Computed values

formula	space group	system	theory	result
monoclinic InGa3Al2N6	Pm	uniaxial [010] strain of +2%, laterally clamped	HSE06@PBE	theoretical lowest direct band-gap energy E_dir 2.647 eV
orthorhombic Ti4CN3	Cmmm	-	GGA-PBE	a 6.041 angstrom; b lattice parameter 8.539 angstrom; unit cell dimension c 3.014 angstrom; mass density 5.244 g cm⁻³; mean nearest-neighbour distance 2.125 angstrom; minimum first-shell distance around C 2.113 angstrom